At the PBEsol level, a neutral vacancy on the In sublattice (site 3 of 3) in In₃Al₃PAs₅ (P1) (36-atom supercell, referenced to the pure elements) shows an E_form of 3.20 eV.
According to HSEsol, a neutral Mo interstitial in WMo3C2 (P2) (24-atom cell) has a DOS within ~0.4 eV of E_F of 0.407 states/eV per atom.
At the HSE06 level, a S-on-Te substitution in rocksalt gallium telluride (Fm3̄m) (site fraction 1/27) (remark: doubtful) shows an energy of substitution of -0.18 eV.
At the PET-OMat-S (machine-learned potential) level, neutral vanadium on the Ti site in TiV₂N (P4/nmm) (32-atom supercell, referenced to the pure elements) shows an E_form of 1.15 eV.